First-principles data

When Si on Sb's site in Zn2Si2SbAs3 (C2) is calculated with a hydrogen-like model (on r2SCAN's band mass) (remark: a hydrogen-like estimate), the acceptor ionization energy ΔEA from the valence band edge is 0.02 eV and the depth of the defect's deepest level from the nearer band edge is 0.02 eV.
When inverse trirutile Mn2TeO6(100) surface (P42/mnm, no. 136) is calculated with r2SCAN+rVV10, the γ_surf is 1.2 J m-2.
When Cu2Nb3Se6 (Cmc21, no. 36) is calculated with r2SCAN+rVV10 (remark: with most of the surface rearranged), the elongation of the Wulff shape is 1.08, the flatness of the crystal's equilibrium form is 1.33, the Wulff area fraction of the main facet family is 27 %, the weighted surface energy of the Wulff shape is 1.06 J m-2, the ΔEf (5 nm particle) is -0.672 eV per atom and the particle sphericity from the Wulff construction is 0.93.
We ran r2SCAN meta-GGA on ScZr2Co (Pnma) and found that its net spin moment is 0.0 μ_B/atom.
When the (010) surface of CuPtSbS2 (Cmc21) is calculated with r2SCAN meta-GGA, the γ_surf is 0.5 J m-2.
We ran r2SCAN meta-GGA on BaSrTi2O6(001) surface (P4/mmm, no. 123) and found that its γ_surf is 1.1 J m-2.
When CaSnTeO6 (P312, no. 149) is calculated with the study of doping limits (r2SCAN, against HSE06's band edges), the p-type pinning energy relative to the VBM is 2.07 eV and the n-type Fermi-level pinning position below the conduction band edge is 0.23 eV.
We ran the study of a defect (r2SCAN, against HSE06's band edges) on the point defect Na_Hg in HgCd2O3 (R-3m, no. 166) and found that its defect formation energy E_f (EF at midgap, most favorable chemical potentials) is 2.33 eV and its ΔHf of the defect at EF = E_VBM + Eg/2 on its energetically preferred site, in its most favorable growth limit is 2.33 eV.
When Sr24V15O60(PO4) (R3m, no. 160) is calculated with r2SCAN meta-GGA, the net spin moment is 0.0 μ_B/atom.
We ran r2SCAN meta-GGA on ZnPdPt2O6 (Cmmm, no. 65) and found that its crystal density is 9.80 g/cm3, its energy relative to competing phases is -34 meV/atom and its E_coh per atom is 4.26 eV per atom.
We ran r2SCAN meta-GGA on the (111) surface of Na2CdCl4 (Pbam) and found that its valence band maximum below the vacuum level is 7.3 eV.
When the (001) surface of Lu4MnS7 (C2/m) is calculated with r2SCAN meta-GGA (remark: on the second side of (001), C next to Lu, H to S), the dissociative adsorption barrier of gas-phase CH4 (r2SCAN) is 1.73 eV, the Ea(CH4* dissociation, r2SCAN) is 1.97 eV, the energy of the CH4 dissociation transition state with the r2SCAN functional is 1.73 eV and the energy of dissociatively adsorbed CH4 with adjacent fragments, using the r²SCAN functional is 1.60 eV.
When Si2BAs(213) surface (I-42d, no. 122) is calculated with r2SCAN+rVV10 (remark: may be polar), the γ_surf is 1.7 J m-2.
We ran the study of a defect (r2SCAN+rVV10, against HSE06's band edges) on the point defect Ca_Sb in Sb16Se21S3 (P-1, no. 2) and found that its defect formation energy E_f (EF at midgap, most favorable chemical potentials) is 0.38 eV.
We ran r2SCAN meta-GGA on the point defect V_O^× in CuMg2IrO6 (P1, no. 1) and found that its total magnetic moment difference (cell with one vacancy minus perfect cell) is 0.66 μ_B.
When AgAl31O48 (R3, no. 146) is calculated with r2SCAN meta-GGA, the bulk modulus is 252 GPa.